First-principles data

| Compound | Symmetry | System | Functional | Energy relative to the unstrained structure [meV/atom] | Applied uniaxial stress (σ > 0 for tension) [GPa] |
|---|---|---|---|---|---|
| ZrPtSn | F-43m | +3% uniaxial strain along [001] | r2SCAN meta-GGA | 9.201 | 4.513 |